{"compound": "Ga2AlAs3", "space_group": "C222", "method": "r2SCAN", "cell volume per atom [Å³/atom]": 22.8}
{"compound": "Li8SnPbO8", "space_group": "Amm2, no. 38", "method": "PBEsol", "me* [m₀]": 0.53}
{"compound": "Rb3TaTe4", "space_group": "I-43m", "system": "+1.2% biaxial strain in the (001) plane", "method": "DD-PBE0", "computed smallest valence-to-conduction band gap at the same k-point [eV]": 2.561}
{"compound": "Co2AlSn", "space_group": "P4/mmm, no. 123", "system": "P4/mmm configuration, 33% heteroatomic pairs", "method": "PBEsol+DMFT", "computed E_gap [eV]": 0.00}
{"compound": "BaYSe2H", "space_group": "P4/mmm, no. 123", "method": "PBEsol", "elastic stiffness constant C13 [GPa]": 14.38, "elastic stiffness constant C33 [GPa]": 92.58, "elastic stiffness constant C44 [GPa]": 18.59, "Poisson's ratio from the Hill-averaged bulk and shear moduli": 0.254, "longitudinal wave speed cL in a polycrystal [km s⁻¹]": 4.315, "transverse elastic wave velocity in the polycrystal [km s⁻¹]": 2.477}
{"compound": "AgGaClBr3", "space_group": "P1, no. 1", "method": "PET-OMAD-S (machine-learned potential)", "lowest optical phonon frequency at Γ (imaginary shown as negative) [cm-1]": 27.51}
{"compound": "BiMoN3", "space_group": "Ama2, no. 40", "method": "HSE06", "computed smallest valence-to-conduction band gap at the same k-point [eV]": 1.929, "orientationally averaged effective hole mass (harmonic average) [m₀]": 0.444, "median of the energy distribution of optical transitions [eV]": 4.535}
{"compound": "KLaSn2O6", "space_group": "I-42m, no. 121", "method": "PBEsol", "me* [m₀]": 0.32}
{"compound": "YAuO2", "space_group": "P63/mmc, no. 194", "system": "+3% [11-20] uniaxial strain, lateral dimensions fixed", "method": "HSE06@PBE", "computed smallest valence-to-conduction band gap at the same k-point [eV]": 3.455}
{"compound": "Hf2STe3", "space_group": "P-3m1", "method": "sX-LDA", "computed E_gap [eV]": 0.00}
{"compound": "Ti2SnSi3C6", "space_group": "P1, no. 1", "method": "r2SCAN", "mass density [g/cm^3]": 4.157, "average nearest-neighbour interatomic distance [Å]": 1.765, "length of lattice vector a [Å]": 5.464, "unit-cell parameter b [Å]": 5.760, "lattice parameter c [Å]": 5.771, "avg. NN distance at the Ti site (3 neighbors) [Å]": 2.085}
{"compound": "CaYSeS", "space_group": "P4mm", "method": "SevenNet-0 (machine-learned potential)", "formation energy from the elements [eV per atom]": -1.94}
{"compound": "tetragonal thallium indium diselenide", "method": "HSE06@PBE", "computed E_gap [eV]": 1.13, "lab value": "band gap = 1.21 eV (single crystal, indirect)"}
{"compound": "NiWSe4", "space_group": "P2/c, no. 13", "system": "uniaxial strain ∥ [100]: +1.5%", "method": "HSE06", "cell volume per atom [Å³/atom]": 18.8}
{"compound": "Hf2SnSSe5", "space_group": "P3m1", "system": "+2% biaxial strain in the (0001) plane, other dimensions held", "method": "r2SCAN+D3(BJ)", "computed smallest valence-to-conduction band gap at the same k-point [eV]": 1.455}
{"compound": "Hg4P6N12O", "space_group": "I-43m, no. 217", "method": "LDA", "formation energy from the elements [eV per atom]": -0.68}